Computed values

At the HSE level, a neutral selenium antisite on the tellurium site (site 1 of 2) in Pb₆SSe₃Te₂ (#99) (24-site supercell) shows a mean outward shift of the defect site's first shell of neighbours of -0.049 Å and a largest shift of a host atom of 0.212 Å.
At the r2SCAN+SOC level, Hf₄GaGeC₂ (#187) shows a density of states within about 0.4 eV of the Fermi level of 0.304 states/eV per atom.
According to r2SCAN+rVV10, a cadmium-for-copper substitution in AgCu₂PS₄ (#121) (1 of 8 replaced) has a substitution energy of 1.17 eV.
At the vdW-DF-cx level, a neutral Al interstitial in Y3Ir2NiAl3 (P31m) (27-atom cell) shows a density of states within about 0.4 eV of the Fermi level of 0.551 states/eV per atom.
At the r²SCAN level, the (1 0 0) surface plane of KTlS (#11) (11.1 Å thick film) shows an ionization energy of 3.52 eV.
At the OFR2 level, YInSnBr₆ (#149) shows a computed widest gap near the Fermi level of 3.032 eV and a computed gap between filled and empty levels of 3.032 eV.
At the GGA-PBEsol level, the (112̄0) surface plane of Sc₂CuGa₃ (#156) (4.2 Å thick film) shows a density of states within about 0.2 eV of the Fermi level of 0.968 states/eV per atom.
According to HSE, a (110) slab of B₄CO₄ (approximately 12 Å thick, indexed in the ordered unit cell, with Se on the outermost O sites) has a computed smallest direct gap of 2.532 eV.
According to GGA-PBEsol, Rh5Pt3 (P4/mmm) has an elastic constant C33 of 429.6 GPa, an elastic constant C44 of 166.9 GPa, a Poisson's ratio (Hill average) of 0.294, a longitudinal speed of sound in a polycrystal of 5.441 km/s, a transverse speed of sound in a polycrystal of 2.940 km/s and an elastic Debye temperature of 404.7 K.
At the HSE level, MoWNi₄Si₆ (#6) (remark: doubtful: it includes the strain energy of another functional's geometry) shows an energy of mixing from MoNi2Si3 and WNi2Si3 in the Pmc21 structure of -0.075 meV/atom.
At the MS0 level, In₂PSb (#11) shows a density of states within about 0.2 eV of the Fermi level of 0.379 states/eV per atom.
According to MS0, Ba2VO4 (I4/mmm) has a net magnetic moment of 0.14 μB/atom.
At the r²SCAN level, the (1 0 0) surface plane of MgTi₂Ga₂ (#127) (10.4 Å thick film) shows a work function of 3.76 eV.
At the vdW-DF-cx level, Hf₄Zr₁₁MoC₈N₈ (#42) shows a density of states within about 0.4 eV of the Fermi level of 0.263 states/eV per atom.
At the GGA-PBEsol level, Zr₄Ti₇MnV₄ (#107) shows a density of states within about 0.4 eV of the Fermi level of 1.475 states/eV per atom.
At the HSEsol level, the (0 0 1) surface plane of ScPtIn₂ (#63) (11.4 Å thick film) shows a work function of 4.06 eV.